Formula, Space group, Case, Functional, Remark, Result
Pb7S5Se2, R-3m, -, r2SCAN+SOC, -, volume per atom 27.3 Å3/atom
HfNbSi2C4, "P3m1, no. 156", (0001) in-plane biaxial strain of -0.75%, DFT-HSE06, -, volume per atom 12.5 Å3/atom
MgMoO4, "Cmcm, no. 63", -, rVV10, without LO-TO splitting, highest-frequency Γ mode without LO–TO splitting 925 cm^-1
Sr3Ti2SnO9, "P-3m1, no. 164", -, MACE-MPA-0 (machine-learned potential), without LO-TO splitting, highest-frequency Γ mode without LO–TO splitting 784 cm^-1
GaAlAsSb, "Pmc2_1, no. 26", (100) in-plane biaxial strain of -0.5%, DFT-HSE06, -, longest Sb bond length in the first coordination shell 2.642 Å; strain along the (100) plane normal 0.300 %
CoBiS, "Pmn2_1, no. 31", (010) in-plane biaxial strain of +0.75%, DFT-PBEsol, -, volume per atom 17.7 Å3/atom
Mg3Zn3S2Se2Te2, "P1, no. 1", -, DFT-PBEsol, -, polycrystalline transverse sound velocity 2.179 km/s; Debye temperature from elastic constants 249.3 K
ScGaAl2N4, "Cmmm, no. 65", -, HSEsol, -, computed electronic band gap 3.38 eV
C15 TiCo2, "Fd-3m, no. 227", +5.4% shear deformation between [001] and [110], DFT-PBEsol, -, computed electronic band gap 0.00 eV
ZrRu4Zn2Ge, "P4/mmm, no. 123", -, HSEsol, -, volume per atom 13.9 Å3/atom
Al3BP4, "P6_3mc, no. 186", -, SCAN, -, computed electronic band gap 1.29 eV
CoPdNi4, "F-43m, no. 216", -, DFT-PBEsol, without LO-TO splitting, highest-frequency Γ mode without LO–TO splitting 449 cm^-1
V3Cr2W7, Immm, "+3.6% biaxial strain in the (100) plane, other dimensions held", DFT-r2SCAN, -, density of states within about 0.4 eV of the Fermi energy 0.552 states/eV per atom; energy difference ΔE with respect to the unstrained lattice 67.98 meV atom⁻¹; ⟨σ∥⟩ (tension positive) 19.22 GPa
Mo2NiAl3, "R-3m, no. 166", -, DFT-r2SCAN, without LO-TO splitting, highest-frequency Γ mode without LO–TO splitting 594 cm^-1
PbBr3, "C2/m, no. 12", +3.38% shear deformation between [100] and [010], GW (G0W0 from HSE06), -, computed smallest direct gap 3.892 eV
Rb2LiIrO6, "Fm-3m, no. 225", -, MS0, -, computed electronic band gap 0.45 eV
AlSiCN, "P3m1, no. 156", -, sX-LDA, -, computed smallest direct gap 4.854 eV
HfNbIn, I4mm, -, DFT-r2SCAN, -, volume per atom 20.4 Å3/atom
SrLaPt2Ga2, P-3m1, -, DFT-PBEsol, -, density of states within about 0.2 eV of the Fermi energy 0.601 states/eV per atom; Hill shear modulus 21.40 GPa; Young's modulus (Voigt–Reuss–Hill average) 58.72 GPa; C11 134.5 GPa; C12 96.82 GPa; C13 55.64 GPa
Mg3HfZr5, "Cm, no. 8", -, DFT-PBEsol, -, incompressibility 72 GPa
TiPdIn, "Cmcm, no. 63", constrained to the HfPdIn lattice, DFT-HSE06, -, density of states within about 0.2 eV of the Fermi energy 0.441 states/eV per atom; spin polarization near EF -5.28 %; largest on-site spin moment 0.817 μB
Pb3SnO6, R-3, +1% uniaxial strain along [11-20], DFT (LDA), -, volume per atom 13.9 Å3/atom
Hg2Zn3S5, R3m, "+2% uniaxial strain along [11-20], other dimensions held", DFT-HSE06, without LO-TO splitting, highest-frequency Γ mode without LO–TO splitting 327 cm^-1
CaIrGe2, "R-3m, no. 166", -, DFT-PBEsol, -, ΔEf -0.55 eV per atom